Compound & Theory & Shortest film–substrate distance [Å] & Interface dipole potential [eV] \\
\hline
tetragonal AlInP$_2$(001) [zincblende (100)] covered by orthorhombic LaRh(010) & r2SCAN+rVV10 & 2.47 & -1.19 \\
orthorhombic SrHfO$_3$(010) covered by tetragonal Mo$_2$N(100), fit 3 & r2SCAN+rVV10 & 2.17 & 1.03 \\